Simulation summary

1. GaSe (gallium(II) selenide) (No. 140), (100) face: r²SCAN (remark: perhaps lowered by a distortion) E_surf 0.18 J/m^2
2. Ni₃N (nickel nitride) (No. 182), (0001) face, no spin: r²SCAN E_surf 2.01 J/m^2
3. Ge₅S₁₈ (010) surface (No. 3): r2SCAN+rVV10 E_surf 0.10 J/m^2
4. Al₇Sb₉ (331) surface (No. 216): r2SCAN+rVV10 E_surf 0.61 J/m^2
5. CdHg₃O₄ (100) surface (No. 215): r²SCAN E_surf 0.53 J/m^2
6. ZnAl2SiN4 (Pmn21), (120) surface: r²SCAN E_surf 2.26 J/m^2
7. RhHf₃O (010) surface (No. 63): GGA-PBEsol E_surf 1.67 J/m^2
8. Zr4Ni4GaGe2As (I-42m), (103) surface, no spin: r²SCAN E_surf 2.22 J/m^2